Calculated properties

Compound	Symmetry	System	Method	Remark	DOS within ~0.4 eV of EF [states/eV per atom]
Ru2Pt2NiAl5	P4mm	neutral Pt vacancy (next to 8 Al, 5 Pt and 1 Ru), 40-atom cell	PBE	-	0.437
Hf3NbN4	No. 12	substitutional Na on the Hf site (Na_{Hf}) (site 2 of 2), doped with 16.7% sodium	PBEsol	-	0.216
Mo3NbV2S12	-	sheet	r2SCAN	doubtful	0.431
TiNb2TaC4	No. 10	substitutional Hf on the Ta site (Hf_{Ta}), substitution level 1/4	PBEsol	-	0.326
AlB2-type HfB2	P6/mmm	under +1.6% of biaxial strain in the (0001) plane	PBEsol	-	0.089
L11 PtCu	R-3m	-	r2SCAN	doubtful	0.456
Ti4HgPbC2	No. 187	substitutional Ga on the Pb site (Ga_{Pb}), substitution level 1/4	PBEsol	-	0.483
L11 PtPd	R-3m	Pb substituting for Pt, 1 in 16	PBE	doubtful	1.480